Simulation summary

| Compound | Symmetry | System | Functional | Density of states within about 0.4 eV of the Fermi energy [states/eV per atom] | Uniaxial tensile stress (negative in compression) [GPa] |
|---|---|---|---|---|---|
| Zr5Ge3 | P63/mcm | +2% uniaxial strain along [0001] | DFT (PBEsol) | 0.548 | 4.407 |